## PbCd4Te4Se (Imm2, no. 44)
hybrid DFT (HSE06) results
remark: doubtful: it includes the strain energy of another functional's geometry
enthalpy of mixing ΔH_mix from the Imm2 end members PbCd4Te5 and PbCd4Se5: -0.809 meV atom⁻¹